hybrid DFT (HSE06) run on lanthanum tantalate (space group Cmc21, #36) finished: E_f = -3.40 eV per atom
rVV10 run on V3Cr3Sn2 (space group R-3, #148), (2,2) superlattice (remark: doubtful: it includes the strain energy of another functional's geometry) finished: E_f = 0.12 eV per atom
vdW-DF2 run on FeCo2Ir2ZnGa2 (space group P4/mmm, #123), (2,2) superlattice (remark: doubtful: it includes the strain energy of another functional's geometry) finished: E_f = -0.02 eV per atom
rVV10 run on Bi2Se2ICl (space group P3m1, #156), (2,2) superlattice (remark: doubtful: it includes the strain energy of another functional's geometry) finished: E_f = -0.66 eV per atom
DFT (LDA) run on CoPdNi6Ge4 (space group P4mm), 1 + 1 superlattice (remark: doubtful: it includes the strain energy of another functional's geometry) finished: E_f = -0.29 eV per atom
DFT (LDA) run on TiNi2Si2 (space group I4/mmm, #139) (remark: doubtful: it includes the strain energy of another functional's geometry) finished: E_f = -0.71 eV per atom
DFT (r2SCAN) run on BaSr2SnO (space group P4/mmm, #123) finished: E_f = -1.66 eV per atom
DFT (r2SCAN) run on Pt3PdCoNiSi3Ge3 (space group Pm, #6), (1,1) superlattice finished: E_f = -0.34 eV per atom
SOGGA run on Co4NiPt (space group P21/m, #11), (4,4) superlattice (remark: doubtful: it includes the strain energy of another functional's geometry) finished: E_f = -0.01 eV per atom
hybrid DFT (HSE06) run on WV2Re2Al (space group Pm, #6), (2,2) superlattice finished: E_f = -0.11 eV per atom
DFT (LDA) run on CuAgAlFeS4 (space group P2), 2 + 2 superlattice (remark: not the ground state; doubtful: it includes the strain energy of another functional's geometry) finished: E_f = -0.55 eV per atom
MACE-MPA-0 (machine-learned potential) run on Sc3TiPt2 (space group P4/mmm, #123) finished: E_f = -0.78 eV per atom
PET-OMat-S (machine-learned potential) run on Ti2Fe4AlGa (space group P4/mmm, #123), (1,1) superlattice finished: E_f = -0.34 eV per atom
DFT (PBEsol) run on Pd4AgAuSn2 (space group P4/mmm, #123), (1,1) superlattice finished: E_f = -0.41 eV per atom
BEEF-vdW run on CuInSe2 (space group P-4m2) finished: E_f = -0.44 eV per atom [experiment: CuInSe2 (I-42d): formation enthalpy = -200 kJ/mol]
hybrid DFT (HSE06) run on Hg4SrBiAs (space group R3m, #160), (1,1) superlattice (remark: doubtful: it includes the strain energy of another functional's geometry) finished: E_f = -0.21 eV per atom
DFT (r2SCAN) run on YInN (space group P3m1, #156), (4,4) superlattice finished: E_f = -0.62 eV per atom
DFT (PBEsol) run on BaSrMg2Co2Ga4 (space group P4/mmm, #123), (1,1) superlattice finished: E_f = -0.29 eV per atom
PET-OMat-S (machine-learned potential) run on Ca2Rh2SiGeN2 (space group P21/m), 2 + 2 superlattice finished: E_f = -0.91 eV per atom
DFT (PBEsol) run on Pb3SnSe2S2 (space group Pmm2, #25), (1,1) superlattice finished: E_f = -0.50 eV per atom
DFT (PBEsol) run on CoNi3Se4 (space group P-43m, #215) finished: E_f = -0.28 eV per atom
DFT (r2SCAN) run on W4BC (space group P2/c, #13), (1,1) superlattice finished: E_f = -0.07 eV per atom
optB88-vdW run on Ti2CoAl2 (space group I4mm, #107) (remark: doubtful: it includes the strain energy of another functional's geometry) finished: E_f = -0.47 eV per atom
WC run on ScGaGeTe (space group P2/m, #10), (1,1) superlattice (remark: doubtful: it includes the strain energy of another functional's geometry) finished: E_f = -0.48 eV per atom